Calculated properties

r2SCAN ΔSCF on r2SCAN+rVV10 geometries predicts that an O atom (in HO2; bonded to O, and to Hf of the surface) of reacted O3 (split into HO2 (with H from the slab, on Hf) and H2NO (with NH2 from the slab, with no bond to the surface)) on aminated (001) surface of monoclinic HfO2 with 3.8 bridging NH2 and 3.8 bridging OH groups per nm² (coverage 0.95 per nm²) (remark: its lab check passed, but had no case like this; the surface is metastable, as it has a lower form; other products may be lower) has a core-level O 1s binding energy (from the vacuum level of the adsorbate-free surface, calibrated to one measured line) of 536.96 eV, a core-level O 1s binding-energy shift (relative to the substrate's own line) of 2.25 eV, an initial-state part of the O 1s shift (relative to the substrate's own line) of 2.03 eV and a final-state (screening) part of the O 1s shift (relative to the substrate's own line) of 0.22 eV. HSE06 ΔSCF on r2SCAN+rVV10 geometries predicts that a C atom (bonded to H and 2 C; one of 5 alike) of intact adsorbed PhSH on dried amorphous SiO2, with strained, exposed Si and 1.4 free OH per nm² (coverage 0.69 per nm²) (remark: not checked against measurements; one small patch, and a learned potential made the glass; the surface is metastable, as it has a lower form) has a core-level C 1s binding-energy shift (relative to C bonded to H and 2 C in gaseous PhSH, a mean over 5 such atoms) of 0.50 eV.